We ran B2GP-PLYP-D3(BJ)//ωB97X-D3(BJ) on the gas-phase reaction e + HfOF₂ → HfOF + F⁺ + 2e (remark: not checked against measurements) and found that its Eth (thermochemical, 0 K) is 23.65 eV.
When an O atom (of a hydroxyl; neighbours Zn at 2.09 Å (which has 4 O), In at 2.32 Å (6 O), In at 2.39 Å (5 O); H at 0.968 Å; 0.97 Å from the defect) at interstitial H (charge +1; as a hydroxyl; nearest metals Zn at 2.6 Å, In at 2.7 Å, In at 2.7 Å, In at 2.9 Å and Zn at 2.9 Å) in amorphous In-Ga-Zn oxide (In:Ga:Zn = 5:1:6) (1 eV broadening, energy scale calibrated to ZnO's measured peak) is calculated with LAK with a full core hole on r2SCAN geometries (remark: not checked against measurements; a learned potential made the glass), the O K-edge σ_abs at peak 1 of 3 is 1.32 Mb, the σ_peak (O K-edge, 2nd of 3 peaks) is 0.76 Mb and the O K-edge XANES peak cross-section (peak 3 of 3) is 0.70 Mb.
When HN(CH₃)₂ adsorbed on the N termination of epsilon-TaN(101̄1) is calculated with rev-vdW-DF2, the shortest adsorbate-to-substrate N–Ta bond distance is 2.29 angstrom and the r(C–N) within the adsorbate is 1.49 angstrom.
We ran DD-PBE0 on r2SCAN+rVV10 geometries on Sr₅Ti₄O₁₃ in the Ruddlesden-Popper structure ((001) film at 0% biaxial strain, space group Ccce) (remark: not checked against measurements) and found that its computed band-gap energy is 3.39 eV.